DFT results

We ran transition-state theory on r2SCAN+rVV10 on the reaction O-H* + SiH4 → O-SiH3* + H2 on methylated amorphous SiO2 with 2.8 × 10¹⁴ Si-CH3/cm² and 1.4 × 10¹⁴ OH/cm² (SiOCH model) (1.45 nm² surface unit cell, gas-phase pressure of 10 Pa) (remark: this method missed its lab check on sticking probabilities; one patch of a glass that a learned potential made; the slab may have a lower form) and found that its Arrhenius activation energy E_a with the adsorbed state as initial state, T = 250 °C is 1.50 eV, its log10 of the forward prefactor in s⁻¹ at 250 °C, with the adsorbed state as the initial state is 11.4, its log k (base 10, k in s⁻¹) for the surface reaction from the adsorbed state at 250 °C is -3.1, its base-10 logarithm of the reverse rate coefficient in s⁻¹ at 250 °C is -12.6 and its lg of the reactive collision probability at the surface at 250 °C is -15.3.